First-principles data

Formula  System  Functional  Remark  Result
α-AlF3(01-12) at the hexacoordinated surface site  reaction Al* + 3 F* + 3 SiI4(g) → Al vacancy + AlI3(g) + 3 SiFI3(g) at a top Al atom (originally bonded to 6 F), 1.92 nm² slab cell  r2SCAN+rVV10  this method missed its lab check on which materials etch  overall reaction energy per removed atom 5.00 eV
Ge(100) slab with S surface coverage of 6.3 atoms per square nanometre, built from the bare p(2×2) surface with buckled dimers  removal of one surface atom as Ge(g), 1.28 nm² slab cell  r2SCAN+rVV10  not checked against measurements; a rebuilt layer, which a real surface needn't reach; an upper bound  lowest-energy removal cost among the sites examined, any ligands taken off the surface 4.90 eV
hydroxyl-covered wurtzite-type ZnO(0001) bearing 5.6 bridge-bonded OH groups per square nanometer  surface Zn atom (bonded to 3 O; 1.5 Å below the adsorbate-free surface's top heavy atom) beside reacted AlMe3 (split into C2H6Al (on O) and CH3 (on Zn)), adsorbed at an areal density of 0.92/nm²  r2SCAN ΔSCF on r2SCAN+rVV10 geometries  its lab check passed, but had no case like this; the slab has an unscreened polarization field; the slab's own field lowers the top's lines by roughly 0.2 eV against the substrate's; other products may be lower  Zn 2p3/2 BE shift from the substrate signal 0.64 eV; Zn 2p3/2 initial-state shift vs. the substrate line 0.59 eV
amorphous oxide of In and Ga in the atomic ratio 1:1  O atom (neighbours Ga at 1.97 Å (which has 5 O), In at 2.08 Å (5 O), In at 2.14 Å (5 O), In at 2.33 Å (7 O); 3.69 Å from the defect) at interstitial H (charge -1; as H on metal; nearest metals Ga at 1.8 Å, In at 1.9 Å, In at 3.0 Å, In at 3.6 Å and In at 3.7 Å)  DFT (r2SCAN)  not checked against measurements; a learned potential made the glass; usually not the lowest form at this charge; includes a lasting rearrangement of the glass; without the cell's charged background, about 0.2 eV higher per unit of positive charge; with the core hole its sign may differ  O 1s BE shift (initial state only) vs. mean O BE of the defect-free film -0.59 eV; O 1s binding energy shift in the initial-state approximation, relative to the same atom without the defect -0.65 eV
monoclinic Ga2O3  Sn dopant on a Ga site paired with an Al dopant on a Ga site, +1 charge state, on the gallium site with 6 oxygen neighbors between 1.94 and 2.07 Å  DFT (r2SCAN)  such values missed their lab check  initial-state chemical shift of the oxygen 1s binding energy for one atom 1.2 Å from the centre of the defect, referenced to the perfect lattice 0.65 eV; initial-state chemical shift of the oxygen 1s binding energy for one atom 1.4 Å from the centre of the defect, referenced to the perfect lattice 0.67 eV; initial-state O 1s core-level binding-energy shift relative to the perfect crystal, averaged over 2 atoms 2.4 Å from the defect center 0.23 eV; initial-state chemical shift of the oxygen 1s binding energy for one atom 2.5 Å from the centre of the defect, referenced to the perfect lattice 0.72 eV; initial-state chemical shift of the oxygen 1s binding energy for one atom 2.6 Å from the centre of the defect, referenced to the perfect lattice 0.70 eV; initial-state O 1s ΔBE referenced to the defect-free host (1 atom, distance to defect center 3.2 Å, algebraic minimum over 2 nonequivalent sites at that distance) 0.14 eV
gaseous Ni(OH)(dmamp)  name: (1-dimethylamino-2-methyl-2-propoxo)(hydroxo)nickel  G0W0@ωB97X-D3(BJ)//ωB97X-D3(BJ)  not checked against measurements  binding energy of the occupied level numbered 37 from the HOMO, degenerate sets counted once 18.2 eV; binding energy of the occupied level numbered 38 from the HOMO, degenerate sets counted once 20.4 eV; binding energy of the occupied level numbered 39 from the HOMO, degenerate sets counted once 22.2 eV; binding energy of the occupied level numbered 40 from the HOMO, degenerate sets counted once 22.9 eV; binding energy of the occupied level numbered 41 from the HOMO, degenerate sets counted once 23.5 eV; binding energy of the occupied level numbered 42 from the HOMO, degenerate sets counted once 24.5 eV
amorphous InGaZnO4 containing one interstitial O2 molecule  -  HSE06 (relaxed in HSE06)  a learned potential made the glass; not checked against measurements; it may sooner change its charge at most sites; a lower hop is often missed; one hop doesn't show how mobile it is; the sites that gave a value needn't be typical  standard deviation σ over sites neighbouring voids of the smallest energy barrier for O2 to reach another site in one jump in the 0 charge state 0.82 eV
CO* → C* + O* step on the Co/Si-terminated CoSi(100) surface at a CO precoverage of 3.4 per nm²  slab cell with a surface area of 1.17 nm²  RPBE//rev-vdW-DF2  -  E_a from the adsorbed reactant 2.98 eV; E_a,app (from the gas-phase reactant) 1.26 eV; coverage-induced shift of the transition-state energy from its clean-surface value, both relative to the gas phase -0.05 eV
the 180° domain wall on (11-20) in wurtzite AgI  the armchair inversion boundary, at +3% biaxial strain across the polar axis  HSE06 on r2SCAN+rVV10 geometries  not checked against measurements; the functionals may have ended in unlike forms of the wall  γ_DW 64.2 mJ/m²
gas-phase silylation MoH2(EtCp)2 + SiH4 → MoH2(EtCp)(SiH3) + EtCpH  EtCpH: 1-ethylcyclopentadiene  ωB97X-D3(BJ)  -  S(TS) − S(separated reactants) at 298 K and 1 bar on the triplet path -125.6 J/(mol K); ZPE correction to ΔH‡ (triplet surface, relative to separated reactants) -8.5 kJ mol⁻¹
amorphous In-Ga oxide (In:Ga = 1:2)  O atom (neighbours Ga at 1.85 Å (which has 4 O), Ga at 1.92 Å (4 O), In at 2.11 Å (5 O); 2.26 Å from the defect) at an O vacancy (charge +2; the missing O was bonded to 1 In and 2 Ga; nearest metals Ga at 2.0 Å, Ga at 2.3 Å, In at 2.5 Å, Ga at 2.9 Å and Ga at 3.1 Å), 1 eV broadening, energy scale calibrated to ZnO's measured peak  LAK with a full core hole on r2SCAN geometries  not checked against measurements; a learned potential made the glass  O K-edge σ_abs at peak 1 of 4 0.89 Mb; maximum cross-section σ_max of O K-edge absorption peak 2 of 4 0.95 Mb; σ_peak (O K-edge XAS, peak 3 of 4) 1.00 Mb; peak absorption cross section σ_peak at the oxygen K edge (4th peak out of 4) 0.31 Mb
AlN  Al-site vacancy paired with a Hf dopant on an Al site, charge -1, spin 1/2, about C1 symmetry, nucleus: Al with 4 N at 1.87 to 1.89 Å, 1.89 Å from the atom with the most spin  r2SCAN on HSE06 geometries  -  net unpaired spin inside the atomic Voronoi polyhedron 0.000 electrons